DFT results

Crystal & Space group & System & Theory & Remark & Result \\
\hline
Ag1 Ni2 V1 & P4/mmm & with the lattice vectors of VPd$_2$Ag & DFT-HSE06 & - & density of states within about 0.2 eV of the Fermi level 0.720 states/eV per atom; mean Fermi velocity 4.079 10⁵ m/s \\
V3 Zn1 & P4/mmm & - & DFT-HSE06 & - & density of states within about 0.2 eV of the Fermi level 0.616 states/eV per atom; mean Fermi velocity 3.695 10⁵ m/s \\
B1 In2 P2 Sb1 & P3m1 & - & MS-B86bl & doubtful & density of states within about 0.2 eV of the Fermi level 0.160 states/eV per atom \\
Ca4Ga2Al & R-3m & - & r²SCAN-L & - & density of states within about 0.2 eV of the Fermi level 0.499 states/eV per atom \\
Ga1 Ni1 Y2 & P4/mmm & - & DFT (LDA) & - & density of states within about 0.2 eV of the Fermi level 0.559 states/eV per atom \\
Ge2 La1 Pd1 Si1 & I4mm & - & HISS & - & density of states within about 0.2 eV of the Fermi level 0.202 states/eV per atom; shear modulus (Hill average) 42.17 GPa; Young's modulus (Hill average) 112.0 GPa; elastic constant C11 141.8 GPa; elastic constant C12 105.6 GPa; elastic constant C13 80.77 GPa \\
C1 Ga1 La3 & Pm$\bar{3}$m & - & PBEsol+SOC & - & density of states within about 0.2 eV of the Fermi level 0.772 states/eV per atom \\
C49 HfSi$_2$ & Cmcm & P = 16 GPa & LDA (VWN) & - & density of states within about 0.2 eV of the Fermi level 0.187 states/eV per atom \\
Al1 Ba1 Cd1 Ga2 & I$\bar{4}$m2 & - & DFT (LDA) & - & density of states within about 0.2 eV of the Fermi level 0.291 states/eV per atom \\
Ir1 Mg3 Sc4 & P4/mmm & - & DFT-PBEsol & - & density of states within about 0.2 eV of the Fermi level 0.934 states/eV per atom; spin polarisation near the Fermi level 3.41 % \\
Ti4SiO & P2/m & - & DFT (LDA) & - & density of states within about 0.2 eV of the Fermi level 0.959 states/eV per atom \\
VMoNbS6 & Cm & +1% biaxial strain in the (001) plane & rVV10 & - & density of states within about 0.2 eV of the Fermi level 0.489 states/eV per atom; energy relative to the unstrained cell 2.772 meV/atom; mean in-plane stress, positive in tension 2.130 GPa \\
Hf2 N1 Sc1 & P6$_3$/mmc & uniaxial [11$\bar{2}$0] strain of +1.2% & TASK & - & density of states within about 0.2 eV of the Fermi level 0.614 states/eV per atom \\
beta-Sn & I4$_1$/amd & +0.8% isotropic strain within the (100) plane & DFT (LDA) & - & density of states within about 0.2 eV of the Fermi level 0.444 states/eV per atom; mean Fermi velocity 13.06 10⁵ m/s; energy relative to the unstrained cell 0.714 meV/atom; mean in-plane stress, positive in tension 0.627 GPa \\
Sc2HfN & Immm & - & rVV10 & - & density of states within about 0.2 eV of the Fermi level 0.838 states/eV per atom; mean Fermi velocity 2.702 10⁵ m/s \\
Ba2 Ca1 Nb1 O6 & C2/m & - & DFT-HSE06 & - & density of states within about 0.2 eV of the Fermi level 0.720 states/eV per atom \\